DFT results

## Ga₆PAs₅ (space group R3)
GGA-PBEsol results
hole effective mass (harmonic mean over directions): 0.114 mₑ
median energy of optical transitions: 3.714 eV

## IrSnTe₄ (space group P2/m), 67% unlike-species pairs, P2/m ordering
GGA-PBEsol results
density of states within about 0.4 eV of the Fermi energy: 0.357 states/eV per atom
energy per atom referenced to the C2/m atomic arrangement: -21.47 meV atom⁻¹